## SrLaRh intermetallic [Cmcm, No. 63]
SevenNet-l3i5 (machine-learned potential) results
elastic Debye temperature θD: 148.0 K

## ordered Pd2Al1.5Ga1.5 [P2/m, No. 10], 1 + 1 superlattice
PET-OMat-S (machine-learned potential) results
atomic volume: 17 A^3/atom

## Ta2Mo2CoIrRh2 [Pmmm, No. 47], 2 + 2 superlattice
HSE12 results
atomic volume: 14 A^3/atom

## NaCdInS3 [Cm]
DFT-HSE06 results
avg. distance from Na to its 4 NNs: 2.732 Å